Relaxed structures from a DFT study of the Si-rich antiphase boundary on (0 0 1) with displacement vector 1/3[0 0 1] in C11b WSi2

They can include metastable forms and reference structures, such as a clean host or a free molecule. Learned potentials proposed many of the starting structures, and made any amorphous part.

The faulted cell (Si24W10), relaxed in r2SCAN:
34
Lattice="3.2116 0 -0.0006 0 3.2116 -0.001 -0.0087 -0.0132 43.8512" pbc="T T T"
W 0 0 0
Si 1.606 1.606 1.288
Si 0.001 0 2.611
W 1.607 1.606 3.909
Si 0.001 0 5.189
Si 1.607 1.606 6.49
W 0.001 0 7.827
Si 1.607 1.605 9.028
Si -0.002 3.206 10.481
Si 1.601 1.597 11.445
Si 3.204 3.198 12.898
W 1.597 1.592 14.099
Si 3.203 3.198 15.435
Si 1.597 1.592 16.737
W 3.203 3.198 18.015
Si 1.597 1.593 19.317
Si 3.203 3.198 20.637
W 1.597 1.593 21.926
Si 3.203 3.199 23.212
Si 1.597 1.593 24.535
W 3.203 3.199 25.834
Si 1.597 1.593 27.114
Si 3.203 3.199 28.415
W 1.597 1.593 29.752
Si 3.202 3.198 30.952
Si 1.593 1.588 32.407
Si 3.197 3.191 33.369
Si 1.588 1.58 34.823
W 3.193 3.185 36.024
Si 1.587 1.58 37.361
Si 3.193 3.185 38.662
W 1.587 1.58 39.942
Si 3.193 3.185 41.241
Si 1.588 1.58 42.564
